Calculated properties

- α-cristobalite SiO<sub>2</sub>(101) with a single-silanol density of 4.9 nm⁻², band of the Si-O stretch of OH bonded to Hf and Si (one mode per cell) at the reacting site after the step O-HfCl3* + H2Se → O-HfCl2(SeH)* + HCl (earlier: HfCl4 binds at O-H and loses Cl as HCl), A<sub>cell</sub> = 1.6 nm²: HSE06-D3(BJ) (remark: such values missed their lab check in r2SCAN+rVV10; the product may have lower forms) harmonic vibrational wavenumber ν̃ 830 cm-1